DFT results

With PET-OMat-S (machine-learned potential), we obtain for Mn₂Fe₃Co₂ (I4mm) a Hill-averaged shear modulus GH of 72.82 GPa, a Hill-averaged Young's modulus of 181.4 GPa, a C11 of 289.1 GPa, a C12 of 22.71 GPa, a C13 of 76.97 GPa and a C33 of 156.1 GPa.
Calculations on BaFe₃O₄ (Cmmm) with PET-OMat-S (machine-learned potential) (remark: doubtful: it relaxed to a cell whose proportions differ from the given one's by over 8%) yield a Hill-averaged shear modulus GH of 22.76 GPa, a Hill-averaged Young's modulus of 61.77 GPa, a Voigt-Reuss-Hill Poisson ratio ν_VRH of 0.357, a longitudinal sound velocity vl (polycrystalline) of 4.669 km s⁻¹, an isotropic aggregate VS of 2.203 km s⁻¹ and a Debye temperature from elastic constants of 291.0 K.
Calculations on MgHfN₂ (P3m1) with DFT-LDA yield a Hill-averaged shear modulus GH of 69.83 GPa, a Hill-averaged Young's modulus of 186.7 GPa, a C11 of 368.7 GPa, a C12 of 129.9 GPa and a C13 of 84.05 GPa.
With r2SCAN meta-GGA, we obtain for KBaAs (F-43m) a Hill-averaged shear modulus GH of 11.64 GPa, a Hill-averaged Young's modulus of 30.06 GPa, a C11 of 44.98 GPa, a C12 of 13.59 GPa and a C44 of 9.51 GPa.
With MACE-MPA-0 (machine-learned potential), we obtain for SrV₂O₆ (P3̄1m) a Hill-averaged shear modulus GH of 39.76 GPa, a Hill-averaged Young's modulus of 104.5 GPa, a C11 of 202.3 GPa, a C12 of 96.85 GPa, a C13 of 45.19 GPa and a C33 of 116.1 GPa.
With MACE-MPA-0 (machine-learned potential), we obtain for ZrMnGaC (P-6m2) a Hill-averaged shear modulus GH of 55.16 GPa, a Hill-averaged Young's modulus of 140.8 GPa, a C11 of 169.1 GPa, a C12 of 62.02 GPa, a C13 of 85.62 GPa and a C33 of 139.6 GPa.
With SevenNet-l3i5 (machine-learned potential), we obtain for GaSc₃N₃As (P3m1) (in the GaIn₃N₃As lattice) a Hill-averaged shear modulus GH of 22.93 GPa, a Hill-averaged Young's modulus of 62.91 GPa, a C11 of 115.0 GPa, a C12 of 55.10 GPa, a C13 of 74.03 GPa and a C33 of 99.43 GPa.
With PET-MAD-S 1.6+D3(BJ) (machine-learned potential), we obtain for Cs₂SnBr₄I₂ (I4/mmm) (in the Cs₂SnCl₄I₂ lattice) a Hill-averaged shear modulus GH of 7.63 GPa, a Hill-averaged Young's modulus of 20.60 GPa, a C11 of 30.85 GPa, a C12 of 14.01 GPa, a C13 of 24.18 GPa and a C33 of 29.88 GPa.
Calculations on PtFe₄Ni₃ (C2) with PET-OMat-S (machine-learned potential) yield a Hill-averaged shear modulus GH of 67.25 GPa, a Hill-averaged Young's modulus of 177.4 GPa, a Voigt-Reuss-Hill Poisson ratio ν_VRH of 0.319, a longitudinal sound velocity vl (polycrystalline) of 4.952 km s⁻¹, an isotropic aggregate VS of 2.554 km s⁻¹ and a Debye temperature from elastic constants of 372.2 K.
Calculations on MgTaRuCu (P4₂22) with PET-OMAD-S (machine-learned potential) yield a Hill-averaged shear modulus GH of 49.22 GPa, a Hill-averaged Young's modulus of 132.9 GPa, a max. Γ phonon freq. (computed cell) of 315.8 cm-1, an energy relative to the ordered F4̄3m structure of -33.66 meV atom⁻¹, a Voigt-Reuss-Hill Poisson ratio ν_VRH of 0.350 and a longitudinal sound velocity vl (polycrystalline) of 4.565 km s⁻¹.
With PET-OMat-S (machine-learned potential), we obtain for In₅N₂P₃ (Imm2) a Hill-averaged shear modulus GH of 35.40 GPa, a Hill-averaged Young's modulus of 91.28 GPa, a Voigt-Reuss-Hill Poisson ratio ν_VRH of 0.289, a theoretical Vickers hardness (Hv, empirical model) of 5.345 GPa, a longitudinal sound velocity vl (polycrystalline) of 4.742 km s⁻¹ and an isotropic aggregate VS of 2.581 km s⁻¹.
With rigid-ion Morse (force field), we obtain for Mg3NiO4 (Cmmm) a Hill-averaged shear modulus GH of 104.4 GPa, a Hill-averaged Young's modulus of 261.1 GPa, a max. Γ phonon freq. (computed cell) of 699.6 cm-1, a Voigt-Reuss-Hill Poisson ratio ν_VRH of 0.250, a longitudinal sound velocity vl (polycrystalline) of 8.538 km s⁻¹ and an isotropic aggregate VS of 4.928 km s⁻¹.
With DFT (PBEsol), we obtain for CoPd₃Ni₄ (I4/mmm) a Hill-averaged shear modulus GH of 91.50 GPa, a Hill-averaged Young's modulus of 240.4 GPa, a C11 of 296.2 GPa, a C12 of 170.6 GPa, a C13 of 180.1 GPa and a C33 of 282.3 GPa.
Calculations on tetragonal BaMoO₄ with DFT (PBEsol) yield a Hill-averaged shear modulus GH of 25.19 GPa, a Hill-averaged Young's modulus of 66.74 GPa, a C11 of 97.31 GPa, a C12 of 57.51 GPa and a C13 of 45.39 GPa.
Calculations on Ga4BSbAs4 (Imm2) with PET-OMAD-S (machine-learned potential) yield a Hill-averaged shear modulus GH of 40.98 GPa, a Hill-averaged Young's modulus of 102.8 GPa, a Voigt-Reuss-Hill Poisson ratio ν_VRH of 0.254, a theoretical Vickers hardness (Hv, empirical model) of 6.188 GPa, a longitudinal sound velocity vl (polycrystalline) of 4.779 km s⁻¹ and an isotropic aggregate VS of 2.743 km s⁻¹.
With PET-MAD-S 1.6 (machine-learned potential), we obtain for AlB₂N₂As (P3m1) a Hill-averaged shear modulus GH of 106.6 GPa, a Hill-averaged Young's modulus of 268.5 GPa, a C11 of 295.4 GPa, a C12 of 154.2 GPa, a C13 of 71.42 GPa and a C33 of 500.4 GPa.